Ni2IrLa (space group R3m), (11-20)-oriented surface, 6.3 Å film by rMS-RPBEl → workfunction 3.49 eV
InTa3 (space group Pm-3n), neutral Ta_In, 32-atom cell, Ta-rich by r²SCAN+SOC → energy of formation -0.88 eV
Sn2Sc2Mg (space group P4/mbm), (100)-oriented surface, 7.4 Å film by PET-MAD-S 1.6 (machine-learned potential) → γ_surf 1.21 J m-2
stannite copper iron tin sulfide, (100)-oriented surface, 10.8 Å film by DFT (PBEsol) (remark: not the ground state) → workfunction 5.29 eV
Al2Ir (space group P-62m) by PET-OMAD-S (machine-learned potential) → frequency of the lowest Γ-point optical mode (negative values denote imaginary frequencies) 80.52 cm^-1
CaBa7 (space group Fm-3m) by HISS → electronic density of states near the Fermi level (within about 0.4 eV) 1.403 states/eV per atom
Pt5Ti, (100)-cut slab, about 10 Å thick, with Ir for the outermost Pt by HSE06 hybrid DFT → workfunction 5.32 eV
VSbO5 (space group C2/c), neutral Cu_i, 28-atom cell, from the pure elements by DFT-LDA (remark: doubtful: it includes the strain energy of another functional's geometry) → energy of formation -0.05 eV
Pd2La2Ca (space group P4/mbm), (100)-oriented surface, 11.9 Å film by HSE06 hybrid DFT → electronic density of states near the Fermi level (within about 0.2 eV) 0.797 states/eV per atom
Zr5In3 (space group P63/mcm), neutral In vacancy, 32-atom cell by DFT-LDA → electronic density of states near the Fermi level (within about 0.4 eV) 1.092 states/eV per atom
hafnium triselenide (HfSe3), neutral V_Se (4-fold site) in a sheet, 32-atom cell by r²SCAN+SOC (remark: doubtful) → workfunction 5.48 eV
A15 niobium-germanium (space group Pm-3n), Ti_Ge, 1 in 8 by MS-PBEl → electronic density of states near the Fermi level (within about 0.4 eV) 0.986 states/eV per atom